DFT results

Task: estimate the r²SCAN+rVV10//rev-vdW-DF2 result for AlH2(acac) adsorbed on the Co(0001) surface (acac: acetylacetonate) (remark: the same calculation in rev-vdW-DF2 missed its lab check on binding energies; some starts fell apart, so it may be short-lived).
Answer: harmonic Gibbs free energy of adsorption at 10 Pa and 200 °C -0.56 eV, harmonic Gibbs free energy of adsorption at 10 Pa and 300 °C -0.25 eV and harmonic Gibbs free energy of adsorption at 10 Pa and 400 °C 0.06 eV

Task: estimate the RPBE//rev-vdW-DF2 result for CH3CHO on the (001) face of Al/Cu-terminated η2-CuAl in the b < c < a setting (remark: the same calculation in rev-vdW-DF2 missed its lab check on binding energies).
Answer: harmonic Gibbs free energy of adsorption at 10 Pa and 200 °C 0.12 eV, harmonic Gibbs free energy of adsorption at 10 Pa and 300 °C 0.39 eV and harmonic Gibbs free energy of adsorption at 10 Pa and 400 °C 0.66 eV

Q: What does r²SCAN+rVV10//rev-vdW-DF2 give for PF3 adsorbed on Mo/Si-terminated tetragonal MoSi2(110) (remark: the same calculation in rev-vdW-DF2 missed its lab check on binding energies)?
A: The harmonic Gibbs free energy of adsorption at 10 Pa and 200 °C is -0.73 eV, the harmonic Gibbs free energy of adsorption at 10 Pa and 300 °C is -0.48 eV and the harmonic Gibbs free energy of adsorption at 10 Pa and 400 °C is -0.24 eV.

Q: What does rev-vdW-DF2 give for CH3C(CH2)CH3* on Al/Ru-terminated RuAl(110) (remark: this method missed its lab check on binding energies)?
A: The harmonic Gibbs free energy of adsorption at 10 Pa and 200 °C is 0.01 eV, the harmonic Gibbs free energy of adsorption at 10 Pa and 300 °C is 0.28 eV and the harmonic Gibbs free energy of adsorption at 10 Pa and 400 °C is 0.55 eV.

Task: estimate the optB88-vdW//rev-vdW-DF2 result for CH3C(CH2)CH3* on Hf/N-terminated HfN(100) (remark: the same calculation in rev-vdW-DF2 missed its lab check on binding energies).
Answer: harmonic Gibbs free energy of adsorption at 10 Pa and 200 °C 0.10 eV, harmonic Gibbs free energy of adsorption at 10 Pa and 300 °C 0.36 eV and harmonic Gibbs free energy of adsorption at 10 Pa and 400 °C 0.62 eV

Task: estimate the optB88-vdW//rev-vdW-DF2 result for atomic I on Pt(111) (remark: the same calculation in rev-vdW-DF2 missed its lab check on binding energies).
Answer: harmonic Gibbs free energy of adsorption at 10 Pa and 200 °C -1.86 eV, harmonic Gibbs free energy of adsorption at 10 Pa and 300 °C -1.65 eV and harmonic Gibbs free energy of adsorption at 10 Pa and 400 °C -1.44 eV

Q: What does rev-vdW-DF2 give for AlClI2 adsorbed on the Al-terminated NiAl(100) surface (remark: this method missed its lab check on binding energies; some starts fell apart, so it may be short-lived)?
A: The harmonic Gibbs free energy of adsorption at 10 Pa and 200 °C is -1.71 eV, the harmonic Gibbs free energy of adsorption at 10 Pa and 300 °C is -1.44 eV and the harmonic Gibbs free energy of adsorption at 10 Pa and 400 °C is -1.18 eV.

Q: What does r²SCAN+rVV10//rev-vdW-DF2 give for Al(C2H5)2Cl* on Al/Ir-terminated IrAl(110) (remark: the same calculation in rev-vdW-DF2 missed its lab check on binding energies)?
A: The harmonic Gibbs free energy of adsorption at 10 Pa and 400 °C is -0.36 eV.